thermal ABC-type ALD of CoAl (A = Co(CO)3(NO), B = AlCl3, C = H2) on Al/Co-terminated CoAl(110), doses: 10 Pa for 2 s then 100 Pa for 10 s then 100 Pa for 10 s, with 5 s purges
functional: a mean-field microkinetic model on rev-vdW-DF2 (worse than guessing on published processes)
remark: this model missed its lab check; growth from the precursor alone may be false; the model has no sink for the precursor's carbon, so any that stays limits growth; saturation is unsure, as dense layers rebuild the surface; no growth of CoAl, with solid AlN favoured; that may be false, as this functional puts deposition too far uphill
net Al atom uptake per ALD cycle at 100 °C: 0.00 atoms/nm²
net Co atom uptake per ALD cycle at 100 °C: 0.00 atoms/nm²